Calculated properties

crystal & space group & system & functional & remark & result \\
\hline
Se$_2$W & P6$_3$/mmc & 2H structure, tensile strain applied along [0001], other strain components free to relax & r2SCAN+rVV10 & on a k-mesh that may miss the band edges & theoretical band-gap energy at 0% tensile elongation 1.13 eV; theoretical band-gap energy at 1% tensile elongation 1.18 eV; theoretical band-gap energy at 2.5% tensile elongation 1.25 eV; theoretical band-gap energy at 5% tensile elongation 1.36 eV; theoretical band-gap energy at 7.5% tensile elongation 1.46 eV; theoretical band-gap energy at 8.8% tensile elongation 1.51 eV \\
InGaZnO$_4$ quenched into the amorphous state at 3 K ps⁻¹ & - & O atom (bonded to 1 In, 1 Ga and 2 Zn; 2.81 Å from the defect) at an O vacancy (charge +2; the missing O was bonded to 1 In and 2 Ga; nearest metals Ga at 2.4 Å, Zn at 2.7 Å, Ga at 2.7 Å, In at 2.8 Å and Zn at 2.8 Å) & HSE06 on r2SCAN geometries & such values missed their lab check; a learned potential made the glass & C_Q(¹⁷O) -2.97 MHz \\
clean NiSi(010) slab (Miller indices referred to the Pnma cell with b shortest) & - & O atom (in C5CrO5; bonded to C; one of 4 alike) of reacted Cr(CO)6 (split into C5CrO5 (on Ni and Si) and CO (on Ni)), adsorbate coverage of 0.89 per nm² & r2SCAN+rVV10 & the thin slab distorts; the surface is metastable, as it has a lower form; other products may be lower & O-C bond distance 1.15 Å; height along the surface normal, measured from the adsorbate-free slab's topmost heavy atom 3.1 Å \\
adatom of Cl on free-standing pentagonal monolayer PdSe$_2$ & - & - & dielectric-dependent range-separated hybrid r2SCAN & such values missed their lab check & E(+1/0) - E$_{VBM}$ 0.46 eV; E$_{CBM}$ - E(+1/0) 2.35 eV; (+1/0) charge transition level relative to the vacuum level -5.84 eV; E(0/-1) - E$_{VBM}$ 1.70 eV; E$_{CBM}$ - E(0/-1) 1.10 eV; (0/-1) charge transition level relative to the vacuum level -4.60 eV \\
amorphous In-Ga mixed oxide with a molar In-to-Ga ratio of 1:5 & - & O atom (bonded to 3 Ga; 2.77 Å from the defect) at an O vacancy (charge 0; the missing O was bonded to 3 Ga; nearest metals Ga at 1.4 Å, Ga at 1.5 Å, Ga at 2.3 Å, Ga at 2.7 Å and Ga at 3.4 Å) & DFT-r2SCAN & such values missed their lab check; a learned potential made the glass; includes a lasting rearrangement of the glass & C_Q(¹⁷O) 6.35 MHz; quadrupolar asymmetry parameter η$_Q$ 0.35 \\
IrSi & Pnma & Si randomly substituted for Ir, c = 6.0/100 per lattice site, or 12% relative to Ir sites only & DFT-PBEsol & a cell changed shape, which a film might not allow & g(E$_F$), electronic density of states per atom at the Fermi level 0.23 states/(eV atom) \\
capture of a free electron by vapor-phase AlH$_3$(C$_2$H$_4$) with dissociation to AlH$_3$⁻ + C$_2$H$_4$ & - & - & PBE0-D3(BJ)//ωB97X-D3(BJ) & not checked against measurements & 0 K thermochemical limit for the reaction 0.01 eV \\
short-circuited metal-insulator-metal stack of hexagonal wurtzite AlN(0001) with SrO-terminated SrIrO$_3$(001) on both sides & - & film thickness 8 cation planes, cubic perovskite SrIrO$_3$ electrodes strained to the film, sharp interfaces, single domain & PBEsol on r2SCAN+rVV10 geometries & not checked against measurements; an electrode reconstructed; carriers spilled into the film in r2SCAN+rVV10, so barriers and fields reflect a pinned band edge, not the interface & normal component of the electric field within the film (negative if directed against the polarisation) -16.0 MV/cm \\
(100) germanium with a 2×1 dimer reconstruction and every dimer atom singly H-terminated & - & etch step (*Ge)2(*GeH)GeH + H2O(g) + H2O(g) → (*Ge)(*GeH)GeH(OH) + *GeH + H2O(g) (H2O breaking the Ge-Ge back bond, with a second H2O as the proton's relay), computational cell spanning 1.28 nm² in the surface plane & r2SCAN+rVV10 & not checked against measurements & co-adsorption energy of the two reactant molecules (negative if bound) -0.68 eV; reaction energy from separated reactants to separated products 0.71 eV; energy change on forming the adsorbed products from the separated reactants 0.28 eV; desorption energy E$_{des}$ of the volatile product 0.43 eV \\
RuAl & Pm-3m & free-standing 2.95 nm thick (110) film, 14 atomic layers, with 7.9 F atoms/nm² adsorbed in an ordered layer on the top face & RPBE on rescaled r2SCAN geometries & not checked against measurements & E$_{ads}$ per F atom (vs. ½ F$_2$, negative = exothermic, ZPE excluded) -3.26 eV \\
aqueous-phase [Co(H$_2$PO$_4$)$_2$(H$_2$O)$_4$] & - & octahedral, quartet, ligand bound by 2 phosphoryl O, protonated at phosphoryl O ×4; ligand, in any protonation state: phosphate & B3LYP-D4/C-PCM with no outer waters & - & O-H bond distance (most positive H) 0.973 Å; ZPE 465.7 kJ/mol; co-ordination number of the cobalt centre 6 \\
Si$_2$Ti & Fddd & S on the Si site, a < b < c axis setting & RPBE + defect scattering theory & not checked against measurements & orientationally averaged specific residual resistivity (dilute limit) 5.17 μΩ cm per at.% \\
gas-phase CH$_2$FCHF$_2$ fragmentation yielding CHF$_2$ and CH$_2$F & - & parent molecule: 1,1,2-trifluoroethane & B2GP-PLYP-D3(BJ)//ωB97X-D3(BJ) & not checked against measurements & bond cleavage energy at 0 K 3.88 eV \\
Al$_2$O$_3$ & - & oxygen recoil atom, corundum lattice, 190-atom box at 0 K, 35.7 eV transferred to an atom with 4 bonds to Al, knock-on direction roughly 3° from [0001], 49° from heading straight at a bonded atom, O atom 4.3 Å ahead lying 0.3 Å off the initial line of flight, single simulation & DFT-r2SCAN & not checked against measurements & trajectory maximum of E$_{pot}$ − E$_{pot}$(perfect crystal) 25.90 eV \\
transfer of CH$_3$ from adsorbed Si(CH$_3$)$_2$(OC(CF$_3$)(CHC(CF$_3$)(O))) to the Ru(0001) surface to leave adsorbed Si(CH$_3$)(OC(CF$_3$)(CHC(CF$_3$)(O))) & - & - & harmonic transition-state theory on RPBE//rev-vdW-DF2 & - & 200 °C forward rate constant, log10(k/s⁻¹) 10.2; 300 °C forward rate constant, log10(k/s⁻¹) 10.6; 400 °C forward rate constant, log10(k/s⁻¹) 11.0; 300 °C reverse rate constant per site at unit coverages, log10(k/s⁻¹) 6.3 \\
clean monoclinic HfO$_2$(001) & - & ordered monolayer of the carboxylic acid C11H5F17O2 (R-COOH → RCOO* + H*, R = 1H,1H,2H,2H-perfluorodecyl, H* on a surface anion) & optB88-vdW on rev-vdW-DF2 geometries & not checked against measurements; a small difference, which magnifies errors; at one density or more, includes a rearrangement of the surface & ΔE per added molecule (1.90 → 2.53 molecules/nm², ΔE < 0 favorable) -3.2 eV; ΔE per added molecule (2.53 → 3.79 molecules/nm², ΔE < 0 favorable) -3.3 eV \\